According to RPBE energies in a Boltzmann average over cells with 0 to 3 CO, the Pt<sub>3</sub>Sn/Pt(111) system at a strain of +1.5% and a temperature of 150 °C has a degree of surface coverage by CO of 0.25 ML.